gaseous SnMe3(NCO)⁻, doublet, anion of: (isocyanato)trimethyltin by ωB97X-D3(BJ) → widest C–Sn–N angle 166 degrees